When Li2CAs2 [I4/mmm] is calculated with PBEsol (remark: doubtful), the static relative permittivity is 19.8. When AlInScN3 [P3m1, trigonal] is calculated with PBEsol, the static relative permittivity is 33.8. When Sr2NBr [R-3m] is calculated with PBEsol, the static relative permittivity is 15.0. We ran PBEsol on Li2NaP [Fm-3m, cubic] and found that its static relative permittivity is 15.0. When CuBa2O2I [R-3m, rhombohedral] is calculated with PBEsol, the static relative permittivity is 8.8. When half-Heusler TaFeSb [F-43m] is calculated with PBEsol, the static relative permittivity is 35.6. We ran LDA on antifluorite Rb2S [Fm-3m] and found that its static relative permittivity is 5.9. We ran PBEsol on rock-salt BaS [Fm-3m, cubic] (at 1.5 GPa) and found that its static relative permittivity is 13.9. In the lab, BaS (Fm-3m) at ambient pressure shows a static permittivity of 11.3.